With DFT-r2SCAN, we obtain for ScTaGa in P4/nmm a permittivity at 633 nm (ε1) of -5.3 and a permittivity at 633 nm (ε2) of 24.